Simulation summary

* amorphous In-Ga-Zn-O (In:Ga:Zn = 4:2:3), O atom (bonded to 3 In; 3.45 Å from the defect) at an O vacancy (charge 0; the missing O was bonded to 2 In, 1 Ga and 1 Zn; nearest metals In at 1.7 Å, Zn at 1.9 Å, In at 2.5 Å, Ga at 2.6 Å and Zn at 3.5 Å): HSE06 on r2SCAN geometries (remark: such values missed their lab check; a learned potential made the glass; it may ionize in a larger cell) electric quadrupole coupling constant C_Q of the O-17 nucleus 5.23 MHz
* amorphous InGaZnO4, O atom (neighbours Ga at 1.90 Å (which has 3 O), In at 2.12 Å (5 O), In at 2.12 Å (5 O); 3.16 Å from the defect) at an O vacancy holding one H (charge -1; as H on metal; the missing O was bonded to 2 In and 1 Ga; nearest metals In at 1.9 Å, In at 2.5 Å, Ga at 3.1 Å, Ga at 3.7 Å and Ga at 3.8 Å): r²SCAN (remark: such values missed their lab check; a learned potential made the glass; it may ionize in a larger cell; metals trap two of the electrons, and in HSE06 such forms are almost never as stable as charge +1) electric quadrupole coupling constant C_Q of the O-17 nucleus 4.60 MHz, quadrupolar asymmetry parameter ηQ 0.65